PBEsol predicts that rock salt strontium selenide [Fm-3m, no. 225] has an elastic constant C44 of 21.42 GPa, a Poisson's ratio (Hill average) of 0.235, a longitudinal speed of sound in a polycrystal of 4.263 km/s, a transverse speed of sound in a polycrystal of 2.508 km/s and an elastic Debye temperature of 267.2 K.